copper (111) surface, bare before adsorption, with 4.6 × 10¹⁴ I atoms/cm² adsorbed, reaction I(g) → I(surface), cell area 0.66 nm² / r²SCAN+rVV10 (remark: this method missed its lab check) / mean reaction energy (from zero up to this coverage) -3.12 eV
hydroxylated monoclinic HfO2(-111), with 2.3 terminal OH and 2.3 bridging OH per nm², after replacing 0.8 OH per nm² by F, reaction OH(surface) + HF(g) → F(surface) + H2O(g), cell area 1.31 nm² / RPBE//r²SCAN+rVV10 (remark: not checked against measurements) / mean reaction energy (from zero up to this coverage) -0.65 eV
partially Br-substituted Si(110):H (one H per top Si atom, 0.8 H nm⁻² exchanged for Br), reaction H(surface) + 1/2 Br2(g) → Br(surface) + 1/2 H2(g), cell area 1.25 nm² / RPBE//r²SCAN+rVV10 (remark: r2SCAN+rVV10 missed its lab check on metals) / mean reaction energy (from zero up to this coverage) -1.05 eV
initially bare AlN(10-10), after adsorbing 3.2 HF per nm², reaction HF(g) → HF(surface, split or whole), 0.93 nm² cell / RPA@PBEsol//r²SCAN+rVV10 (remark: not checked against measurements) / mean reaction energy (from zero up to this coverage) -3.57 eV